Calculated properties

DFT (PBEsol) run on LiTl₃Ga₃Bi intermetallic [P4mm], +1.2% [110]/[001] shear strain (remark: doubtful) finished: near-Fermi-level density of states (DOS, window half-width ≈ 0.2 eV) = 0.264 states/eV per atom